According to r2SCAN meta-GGA, hexagonal NaZn4Sb3 (P63/mmc, No. 194) (r2SCAN-relaxed structure) (remark: its Fermi surface is small, so slight doping could change this greatly; it has a gap, or nearly one, in some functional, so may be no metal) has a product ρλ of resistivity and mean free path (constant mean free path, along a) of 285 ×10⁻¹⁶ Ω m², a product ρλ of resistivity and mean free path (constant mean free path, along c) of 1430 ×10⁻¹⁶ Ω m² and a product ρλ of resistivity and mean free path (constant mean free path, from the conductivity's mean over directions) of 388 ×10⁻¹⁶ Ω m². At the HSE06 on r²SCAN geometries level, a Ga atom (bonded to 5 O; 3.98 Å from the defect) at interstitial H (charge -1; as a hydroxyl; nearest metals Ga at 2.4 Å, Ga at 2.7 Å, Ga at 3.6 Å, Ga at 3.7 Å and Ga at 3.7 Å) in non-crystalline Ga2O3 (remark: such values missed their lab check; a learned potential made the glass; metals trap two of the electrons, and in HSE06 such forms are almost never as stable as charge +1) shows a quadrupole coupling C_Q of ⁷¹Ga of 17.0 MHz. According to r²SCAN+rVV10 + SOC, the Sb adatom on freestanding monolayer β-antimonene (remark: such values missed their lab check) has a transition level above valence band (+1/0) of -0.55 eV, a transition level below conduction band (+1/0) of 1.78 eV, a transition level relative to the vacuum level (+1/0) of -5.35 eV, a transition level above valence band (0/-1) of 0.90 eV, a transition level below conduction band (0/-1) of 0.33 eV and a transition level relative to the vacuum level (0/-1) of -3.90 eV. According to CCSD(T)//ωB97X-D3(BJ), the reaction CoO(g) + e⁻ → Co⁺(g) + O⁻(g) + e⁻ (remark: not checked against measurements; some of this molecule's thresholds have a large triples correction) has a thermochemical threshold energy at 0 K of 10.50 eV.